Computed values

[LAK on r²SCAN geometries] a-InGaZnO (In:Ga:Zn = 2:3:1), O atom (bonded to 3 Ga; 3.51 Å from the defect) at interstitial H (charge +1; as a hydroxyl; nearest metals Ga at 2.3 Å, In at 2.6 Å, In at 2.7 Å, In at 2.9 Å and In at 2.9 Å) (remark: such values missed their lab check; a learned potential made the glass): quadrupole coupling C_Q of ¹⁷O = 5.61 MHz